Compound & Case & Functional & Remark & Result \\
\hline
Sn adatom on free-standing 1L 1H-WSe2 with one V_W point defect & at the highest point of the minimum-energy path through the sheet & r2SCAN+rVV10 & - & height above the sheet's mid-plane 1.68 Å; Bader charge of Sn 1.07 e; Hirshfeld moment of Sn 0.10 μB; net spin moment 2 μB; shortest Sn-Se distance 2.47 Å; deformation energy of the sheet 1.48 eV \\
bare RuAl(110) & N atom (in C6H18N3Si; bonded to 2 C and Si; N-C 1.42 to 1.46 Å, N-Si 1.81 Å) of reacted SiH(NMe2)3 (split into C6H18N3Si (on Ru) and H (on Ru)), coverage 1.00 per nm² & r2SCAN on r2SCAN+rVV10 geometries & other products may be lower & Bader charge of N (ground state) -1.47 e; Bader charge of N (with the core hole, counting its charge) -1.32 e; adsorbate's gain of Bader electrons with the core hole (which overstates the charge transfer) 0.68 \\
InGaZnO4 in the amorphous phase & In atom (neighbours O at 2.00, 2.07, 2.09 and 2.16 Å; nearest metal Zn at 3.13 Å; 2.24 Å from the defect) at an O vacancy (charge +2; the missing O was bonded to 2 In and 1 Zn; nearest metals Zn at 2.1 Å, In at 2.2 Å, In at 2.4 Å, Ga at 3.1 Å and Ga at 3.4 Å) & LAK ΔSCF on r2SCAN geometries & not checked against measurements; a learned potential made the glass; without the cell's charged background, about 0.2 eV higher per unit of positive charge & core-level In 3d binding-energy shift (relative to its element's mean in the defect-free film) 0.39 eV \\
cubic diamond (C) & pair made of hydrogen in an interstitial position and silicon at a substitutional site (H(i)–Si(C)), charge -1, atom: C with 3 C at 1.49 to 1.54 Å and 1 Si at 1.74 Å, 1.7 Å from the defect & r2SCAN ΔSCF & such values missed their lab check & core-level C 1s binding-energy shift (relative to the perfect crystal) -2.66 eV; initial-state part of the C 1s shift (relative to the perfect crystal) -2.65 eV; final-state (screening) part of the C 1s shift (relative to the perfect crystal) -0.01 eV \\
α-AlF3(01-12) with one added AlF3 unit & added Al atom (originally bonded to 5 F) carrying 3 Me2amd (the surface has 3 F fewer; Me2amd = N,N'-dimethylacetamidinate), 1.92 nm² cell & r2SCAN+rVV10 & a state may be metastable & Bader charge of the Al atom 2.56 e; total Bader charge of the ligands -2.34 e; outward displacement of the Al atom 0.87 Å; length of the Al atom's shortest bond to the surface 1.81 Å; number of the Al atom's remaining bonds to the surface 1 \\
the reaction chd* → cyclo[CH2CHCHCHCHCH]* + H* on Si-terminated hexagonal MoSi2(10-11) & chd: 1,3-cyclohexadiene & harmonic transition-state theory on rev-vdW-DF2 & this method missed its lab check on barriers & log10 of the forward rate constant in s⁻¹ (200 °C) 2.5; log10 of the forward rate constant in s⁻¹ (300 °C) 4.3; log10 of the forward rate constant in s⁻¹ (400 °C) 5.6; log10 of the backward rate constant in s⁻¹ (300 °C, per site at unit coverages) 6.4; log10 of the reaction probability per collision from the gas (300 °C) -1.2 \\
P segregated to the Σ17 (530)[001] symmetrical tilt grain boundary in body-centered cubic Mo & areal solute density 1.15 atoms/nm² & GGA-PBEsol & the same calculation in r2SCAN missed its lab check & segregation energy from its most stable site in bulk Mo (negative if bound) (most stable site) -1.60 eV \\
prereaction complex for gas-phase formation of BCl2NHN(CH3)2 and HCl from BCl3 and (CH3)2NNH2 by protonolysis & singlet state & ωB97M-V//ωB97X-D3(BJ) & not checked against measurements & enthalpy at 298 K relative to the separated reactants -119.6 kJ/mol \\